DFT results

formula; space group; functional; formation energy [eV/atom]
tetragonal Y2Au2Pb; P4_2/mnm; PBEsol; -0.83
orthorhombic NbV4Ru; Amm2; PET-OMAD-S (machine-learned potential); -0.16
monoclinic Ta3W2Mo; P2/m; PBEsol; -0.07
monoclinic VOBr2I; C2/m; r²SCAN+D3(BJ); -1.37